* interstitial H in amorphous In-Ga oxide (In:Ga = 1:5), mean over 8 sites with 1 Ga around the site: HSE06 (remark: a learned potential made the glass; not checked against measurements; a larger cell would probably lower r2SCAN's barrier at some sites) smallest single-jump barrier for metal-bonded H to form a hydroxyl group, charge state -1 1.43 eV
* fluorinated w-ZnO(10-10) (11.9 F/nm²), reaction Zn(CO)2* + 2 F* → Zn vacancy + ZnF2(CO)2(g) at a top Zn atom (originally bonded to 4 F and 1 O), A = 1.34 nm² per surface cell: ωB97M-V//r2SCAN+rVV10 (remark: not checked against measurements; a state may be metastable; the surface is metastable, as it has a lower form) ΔE_des of the etch product 3.09 eV
* gaseous SbFBr, name: bromofluoroantimony: binary-encounter-Bethe (BEB) theory on Hartree-Fock orbitals with an ωB97M-V threshold (remark: not checked against measurements) total ionisation cross section σ_ion for 10 eV electrons 0.225 Å², total ionisation cross section σ_ion for 12 eV electrons 0.583 Å², total ionisation cross section σ_ion for 15 eV electrons 1.92 Å², total ionisation cross section σ_ion for 20 eV electrons 3.96 Å², total ionisation cross section σ_ion for 30 eV electrons 6.63 Å², total ionisation cross section σ_ion for 50 eV electrons 8.52 Å²
* gaseous MoCp2F2⁺, doublet, cation of: bis(cyclopentadienyl)difluoromolybdenum: ωB97X-D3(BJ) bond angle ∠(F–Mo–F) 85 °
* bare Mo(110) versus amorphous SiO2 with 4.1 OH per nm², initial uptake of Mo(CO)6 after the inhibitor HCOOH (100 Pa; a layer with a one-molecule gap in each cell wherever it stays), precursor at 10 Pa: transition-state theory on rev-vdW-DF2//r2SCAN+rVV10 (no better than guessing on published processes) (remark: this method missed its lab check on sticking probabilities; first steps on ideal surfaces, not a film's selectivity; one patch of a glass that a learned potential made; the slab has a lower form; this approach missed its lab check on selectivity; uptake on SiO2 is rough) log10[uptake rate on Mo(110) / uptake rate on SiO2] at 150 °C -3.8
* a-HfO2 with an OH site density of 6.7 sites/nm², HfCl4 adsorbed on a full inhibitor layer of ethanol (bound by EtOH + OH* → C2H5O* + H2O; 5.9 per nm²), slab cell with a surface area of 1.19 nm²: transition-state theory on r2SCAN+rVV10 (remark: not checked against measurements; one patch of a glass that a learned potential made; with estimated vibrations) activation energy for molecular desorption from the Arrhenius equation at 250 °C 0.44 eV, log10 of the prefactor of molecular desorption in s⁻¹ at 250 °C 16.5, log10 of the first-order rate constant for molecular desorption in s⁻¹ at 150 °C 11.3, log10 of the first-order rate constant for molecular desorption in s⁻¹ at 250 °C 12.3, log10 of the first-order rate constant for molecular desorption in s⁻¹ at 350 °C 12.9
* clean GaN(000-1)-(2×2) with Ga adatoms, neutral B atom on Ga's site, lateral cell area of 1.05 nm²: r2SCAN+rVV10 Bader charge of the B atom (in an adatom's place) 2.17 e, Bader charge of the B atom (in the second atomic layer) 2.20 e, Bader charge of the B atom (in the fourth atomic layer) 2.21 e, Bader charge of the B atom (in the sixth atomic layer) 2.19 e
* amorphous multicomponent oxide with In, Ga and Zn cations in a mole ratio of 5:1:3, 40 In atoms, quenched structure 4, no defects: LAK on r2SCAN geometries (remark: such values missed their lab check, which had only other elements; a learned potential made the glass) mean absolute ¹¹⁵In quadrupolar coupling constant C_Q over all sites 205 MHz, average magnitude of C_Q(¹¹⁵In) for the 18 In atoms bonded to 5 O 226 MHz, average magnitude of C_Q(¹¹⁵In) for the 22 In atoms bonded to 6 O 188 MHz
* hydrogen interstitial (H_i) in amorphous InGaZnO4, charge -1, hydroxyl O bonded to Ga at 2.15 Å and In at 2.30 and 2.40 Å, next O at 2.18 Å from H: r²SCAN (remark: a learned potential made the glass; this method's wavenumbers just missed their lab check) harmonic O–H bond-stretching wavenumber 3628 cm^-1, bond length d(O-H) 0.973 Å, Bader charge of H 0.58 e
* amorphous Al2O3 with 7.2 OH per nm², reaction [C5H7O2]* + MoOF4 → F* + [C5H7O2]MoOF3* at a full inhibitor layer of acetylacetone (enol) (bound by Hacac + OH* → C5H7O2* + H2O; 3.6 per nm²), less one molecule per cell,, 1.11 nm² cell, gas at 10 Pa: transition-state theory on rev-vdW-DF2//r2SCAN+rVV10 (remark: not checked against measurements; one patch of a glass that a learned potential made; the product can fall back, so it assumes a further step that takes 1 s; the slab has a lower form; with estimated vibrations) log10(r_net / s⁻¹) per site at 250 °C, competing reactions neglected -16.5, log10(r_net / s⁻¹) per site at 400 °C, competing reactions neglected -16.0, log10(r_net / s⁻¹) per site at 550 °C, competing reactions neglected -15.6
* rutile (titanium dioxide), F substitutional on O (F_O), charge 0, spin 1/2, about Cs symmetry, nucleus: O with 3 Ti at 1.88 to 1.98 Å, 1.98 Å from the atom with the most spin: PBEsol on HSE06 geometries a_iso(¹⁷O) 4.96 MHz, oxygen-17 anisotropic hyperfine constant b, defined by A∥ = a + 2b -2.53 MHz, site spin magnetisation (Voronoi-cell integration) 0.015 electrons
* an O vacancy with added 2 F near the interface of amorphous SiO2 on amorphous InGaZnO4, 0.3 Å into the amorphous SiO2 from interface 1: HSE06 (remark: one site in one model) net spin moment, q = +1 1 Bohr magnetons, largest Hirshfeld-projected spin on any one atom, an O atom, charge state +1 0.61 Bohr magnetons
* dissociation of adsorbed CH3C(C)C(C)CHCHCC into adsorbed CH2C(C)C(C)CHCHCC and H on Ru(0001): r2SCAN+rVV10//rev-vdW-DF2 (remark: the same calculation in rev-vdW-DF2 missed its lab check) E_TS − E_IS, with the adsorbed reactant as initial state 0.75 eV
* gas-phase ligand-exchange TS for IrF6 + Al(C2H5)3 → Ir(C2H5)F5 + Al(C2H5)2F, quartet path, step 2 of 2: ωB97X-D3(BJ) imaginary-mode wavenumber (magnitude) 201 cm^-1, r(F–Al) for the extra bond linking the two reactants 1.87 Å, bond order (Mayer) of the additional F···Al bonding interaction between the reactants 0.50, overall charge on the first reactant's atoms by Hirshfeld (stockholder) partitioning -0.24 e, excess of spin-up over spin-down electrons on the first reactant's atoms 2.27
* 4H-silicon carbide, F substitutional on C (F_C), 4H, C(h) site, q = +1, F off-site after relaxation, no phonon-carrier scattering, n_def = 1e20 cm⁻³: PBEsol (partly with r2SCAN force constants) + T-matrix and Boltzmann transport (remark: the same calculation in r2SCAN missed its lab check on dopants that give free carriers; from a small supercell, whose images affect the defect strongly; rough, as an atom is too loosely held to be harmonic) average phonon-defect scattering rate at 2 THz due to the mass difference only 0.0051 ns⁻¹, average phonon-defect scattering rate at 3 THz due to the mass difference only 0.026 ns⁻¹, average phonon-defect scattering rate at 4 THz due to the mass difference only 0.088 ns⁻¹, average phonon-defect scattering rate at 6 THz due to the mass difference only 0.55 ns⁻¹, average phonon-defect scattering rate at 8 THz due to the mass difference only 3.2 ns⁻¹, average phonon-defect scattering rate at 12 THz due to the mass difference only 2.3 ns⁻¹
* amorphous multicomponent oxide with In, Ga and Zn cations in a mole ratio of 1:3:2, O atom (bonded to 2 Ga and 1 Zn; 3.69 Å from the defect) at an O vacancy (charge 0; the missing O was bonded to 1 In, 1 Ga and 1 Zn; nearest metals Zn at 1.7 Å, In at 2.0 Å, Ga at 2.6 Å, Zn at 3.2 Å and Ga at 3.6 Å): r²SCAN (remark: such values missed their lab check; a learned potential made the glass) ¹⁷O quadrupolar coupling constant C_Q 5.49 MHz, asymmetry parameter of the nuclear quadrupole interaction 0.40